DFT results

crystal & space group & case & functional & remark & result \\
\hline
Sr$_{3}$Ca$_{3}$SnS$_{8}$ & R-3m & -1.5% uniaxial strain along [11-20] & DFT-r2SCAN & - & static relative permittivity 10 \\
Ga2Al2BSb5 & R3m & - & LAK & - & theoretical bandgap energy 0.0 eV \\
Li$_{5}$AgCu$_{4}$ & Cmmm & -2.25% uniaxial strain along [100], other dimensions held & DFT-r2SCAN & doubtful & total energy per atom referenced to zero strain 2.011 meV atom⁻¹ \\
ScHf$_{2}$Ir$_{3}$ & P4/mmm & - & PET-OMAD-S (machine-learned potential) & - & c$_{44}$ 82.61 GPa; ν$_{VRH}$ 0.340; longitudinal sound velocity v$_{l}$ (polycrystalline) 4.066 km s⁻¹; aggregate shear-wave velocity V$_{S}$ 2.002 km s⁻¹; Debye temperature (elastic) 261.2 K \\
NaHgSbSe$_{4}$ & I-4 & - & evGW0@r²SCAN & - & theoretical bandgap energy 2.5 eV \\
GaAl3N2P2 & Cmm2 & - & MACE-MPA-0 (machine-learned potential) & - & lowest optical phonon frequency at Γ (imaginary shown as negative) 127.0 cm^-1 \\
HgN$_{6}$ & C2 & on the lattice of ZnN6 & PET-OMat-S (machine-learned potential) & - & lowest optical phonon frequency at Γ (imaginary shown as negative) -51.74 cm^-1 \\
IrPt$_{2}$Al$_{2}$ & C2/m & - & DFT-PBEsol & - & mean density of states in a window of roughly ±0.4 eV centred on E$_{F}$ 0.240 states/eV per atom; largest normal-mode wavenumber at the simulation cell's Brillouin-zone center 411.4 cm^-1 \\
Ti$_{3}$WIn$_{2}$ & P4/mmm & - & r²SCAN+SOC & - & atomic volume 18 Å3/atom \\
Mg$_{7}$In & P-6m2 & - & DFT-PBEsol & - & E$_{form}$ 0.0 eV atom⁻¹ \\
Mg$_{2}$Zn$_{2}$SeTe$_{3}$ & Cm & - & DFT-r2SCAN & - & lowest optical phonon frequency at Γ (imaginary shown as negative) 43.20 cm^-1; mean electronic dielectric constant ε$_{∞}$ 6.043; long-wavelength index of refraction (isotropic average) 2.458 \\
YTeF & P63mc & on the lattice of YSeF & DFT-r2SCAN & - & static relative permittivity 12 \\
Mg$_{3}$Si$_{2}$ & P4/mbm & - & BEEF-vdW & - & mean density of states in a window of roughly ±0.2 eV centred on E$_{F}$ 0.275 states/eV per atom \\
Hf3Rh2Pt & P4/mmm & - & DFT (LDA) & doubtful & mean density of states in a window of roughly ±0.2 eV centred on E$_{F}$ 0.913 states/eV per atom \\
CsNa5Bi2 & P3m1 & - & DFT-r2SCAN & - & E$_{form}$ -0.5 eV atom⁻¹ \\
WMo$_{2}$S$_{2}$Se$_{4}$ & Cm & - & DFT-PBEsol & - & theoretical direct gap E$_{g}$,dir 1.286 eV \\